{"formula": "monoclinic Cs₂SiSe₄", "sg": "C2/m, no. 12", "xc": "HSE06", "calculated band gap [eV]": 2.93}
{"formula": "orthorhombic Ta₆W₅Ir", "sg": "Immm, no. 71", "xc": "r2SCAN", "calculated band gap [eV]": 0.00}
{"formula": "rhombohedral Na₄CdP₂", "sg": "R-3m, no. 166", "xc": "HSE06", "calculated band gap [eV]": 1.42}
{"formula": "orthorhombic Ra₂Si", "sg": "Pnma, no. 62", "xc": "HSE06", "calculated band gap [eV]": 0.22}